DFT results

When BaTiO₃(110) (P4mm) (distorted by relaxation) on MoSe₂ monolayer is calculated with r2SCAN+rVV10 (remark: this method missed its lab check), the bulk ε∞ of the film material along the surface normal is 5.81.

We ran r2SCAN+rVV10 on BaTiO₃(110) (P4mm) (distorted by relaxation) on IrO₂(100) (P4₂/mnm) (remark: this method missed its lab check) and found that its bulk ε∞ of the film material along the surface normal is 5.81.